DFT results

| compound | symmetry | case | method | result |
|---|---|---|---|---|
| CoSi2 (cobalt disilicide) | - | open step edge parallel to [11-2] between (111) terraces, CaF2 structure, single-trilayer step on unreconstructed (132) vicinal, complete Si/Co/Si terraces of width 7.5 Å, minimum-energy PBEsol edge termination at the center of the chemical potential window, 5-coordinate Si as its least coordinated site, 1 additional Si per edge repeat compared with bulk plus terraces | PBEsol | step relaxation energy per period (unrelaxed minus relaxed) 139 meV; total coordination deficit per step period relative to the terraces (r_cut = 2.76 Å) 4; unit cell length along the step edge 6.51 angstrom; height of the surface step 3.07 angstrom |
| RuAl (ruthenium aluminide) | Pm-3m | [010]-oriented step edge on the aluminum-terminated (100) face, one-layer step without reconstruction, taken from a (201) vicinal with 6.0 Å terraces, most stable PBEsol edge at the centre of the chemical potential window, lowest coordination at Al (CN 6), 0.5 more Al per period along the step than bulk and terraces account for | PBEsol | step relaxation energy per period (unrelaxed minus relaxed) -115 meV; total coordination deficit per step period relative to the terraces (r_cut = 3.09 Å) 6; unit cell length along the step edge 2.98 angstrom; height of the surface step 2.98 angstrom |
| Rh | Fm-3m | B step (close-packed, with a triangular microfacet) on the (111) surface, unreconstructed, one layer high, from the vicinal (221) surface with terraces 7.7 Å wide | PBEsol | step relaxation energy per period (unrelaxed minus relaxed) 92 meV; total coordination deficit per step period relative to the terraces (r_cut = 3.20 Å) 2; unit cell length along the step edge 2.67 angstrom; height of the surface step 2.18 angstrom |
| NiAl (nickel monoaluminide) | Pm-3m | [1-10]-oriented step edge on the (110) face, (4 4 -1) vicinal, 11.4 Å terraces, step height 1 layer, no reconstruction, 2nd-lowest-energy edge termination (PBEsol, midpoint μ), min. CN = 7 at Ni, Al deficit 0.5 atoms/period vs bulk + terraces | PBEsol | step relaxation energy per period (unrelaxed minus relaxed) 240 meV; total coordination deficit per step period relative to the terraces (r_cut = 2.98 Å) 4; unit cell length along the step edge 4.05 angstrom; height of the surface step 2.02 angstrom |
| Mo (molybdenum) | Im-3m | [001]-oriented step edge on the (110) face, one atomic layer in height, derived from (750) without reconstruction, steps separated by terraces of width 13.3 Å | PBEsol | step relaxation energy per period (unrelaxed minus relaxed) 237 meV; total coordination deficit per step period relative to the terraces (r_cut = 3.25 Å) 2; unit cell length along the step edge 3.13 angstrom; height of the surface step 2.21 angstrom |
| NiSi2 (nickel disilicide) | - | type-B ledge (close-packed, with a triangular microfacet as its riser) on the (111)-oriented surface, fluorite structure, unreconstructed, full Si-Ni-Si trilayer termination, stoichiometric single-layer step on vicinal (221), terrace width 11.0 Å, most stable edge in PBEsol at midpoint chemical potentials, lowest-coordinated edge atom 6-fold Ni | PBEsol | step relaxation energy per period (unrelaxed minus relaxed) 158 meV; total coordination deficit per step period relative to the terraces (r_cut = 2.80 Å) 1.33; unit cell length along the step edge 3.81 angstrom; height of the surface step 3.11 angstrom |
| MoSi2 (molybdenum disilicide) | - | [1-10]-oriented step edge on the (110) face, C11b structure, unreconstructed, one layer high, from the vicinal (1 1 -1) surface with terraces 7.8 Å wide, second lowest-energy edge termination in PBEsol at midway chemical potentials, whose least coordinated atom is Si with 5 neighbours, stoichiometric | PBEsol | step relaxation energy per period (unrelaxed minus relaxed) 201 meV; total coordination deficit per step period relative to the terraces (r_cut = 3.13 Å) 4; unit cell length along the step edge 4.51 angstrom; height of the surface step 2.26 angstrom |
| Cu (copper) | Fm-3m | [011]-oriented step edge on the (100) face, one atomic layer in height, derived from (7 -1 1) without reconstruction, steps separated by terraces of width 8.8 Å | PBEsol | step relaxation energy per period (unrelaxed minus relaxed) 35 meV; total coordination deficit per step period relative to the terraces (r_cut = 3.03 Å) 1; unit cell length along the step edge 2.52 angstrom; height of the surface step 1.78 angstrom |